DFT results

According to MS-PBEl, CaNi2SiAs (I4mm) has a density of states within about 0.4 eV of the Fermi level of 0.601 states/eV per atom.

According to WC, AuNiSb (F-43m) has a density of states within about 0.4 eV of the Fermi level of 0.566 states/eV per atom.

At the WC level, neutral Fe on the Au site (Fe$_{\mathrm{Au}}$) in Ga$_{2}$AuRh$_{4}$Fe (P4/mmm) (supercell of 32 atoms) shows a density of states within about 0.4 eV of the Fermi level of 0.671 states/eV per atom, a spin polarisation near the Fermi level of -5.52 %, a net spin moment of the cell of 21.68 μB and a largest spin moment on one atom of 3.179 μB.

At the HSE06 hybrid DFT level, a neutral Cl vacancy (site 3 of 3) in Y4AlCl5 (P-1) (30-atom cell) shows a density of states within about 0.4 eV of the Fermi level of 0.286 states/eV per atom.

At the DFT (PBEsol) level, a neutral Ru vacancy in CaRu2P2 (I4/mmm) (25-atom cell) shows a density of states within about 0.4 eV of the Fermi level of 0.384 states/eV per atom.

At the HSE06 hybrid DFT level, a neutral Ti vacancy (14-fold site) in Ti5Si3 (I4/mcm) (32-atom cell) shows a density of states within about 0.4 eV of the Fermi level of 0.679 states/eV per atom.

According to r2SCAN meta-GGA, a Pd substitutional on Au (Pd$_{\mathrm{Au}}$) (13-fold site) in Au$_{4}$Ni$_{3}$ (I4/mmm) (1 of 20 replaced) has a density of states within about 0.4 eV of the Fermi level of 0.774 states/eV per atom, a spin polarisation near the Fermi level of -61.56 %, a net spin moment of the cell of 10.34 μB and a largest spin moment on one atom of 0.800 μB.

At the rVV10 level, a W substitutional on Zr (W$_{\mathrm{Zr}}$) in TiZrSe$_{4}$ (P2/m) (1 of 4 replaced) shows a density of states within about 0.4 eV of the Fermi level of 0.453 states/eV per atom.

At the WC level, WV$_{4}$Zr (F$\bar{4}$3m) shows a density of states within about 0.4 eV of the Fermi level of 1.317 states/eV per atom.

According to r2SCAN+SOC, YbAl2Ge2 (P-3m1) has a density of states within about 0.4 eV of the Fermi level of 2.076 states/eV per atom.

According to DFT (PBEsol), an Al substitutional on Si (Al$_{\mathrm{Si}}$) (6-fold site) in CoTiSi$_{4}$ (R$\bar{3}$m) (1 of 16 replaced) has a density of states within about 0.4 eV of the Fermi level of 0.360 states/eV per atom.

According to r2SCAN meta-GGA, the neutral Ca vacancy (V$_{\mathrm{Ca}}$) in Nb$_{3}$Ca$_{2}$O$_{8}$ (C2/m) (supercell of 26 atoms) has a density of states within about 0.4 eV of the Fermi level of 0.065 states/eV per atom.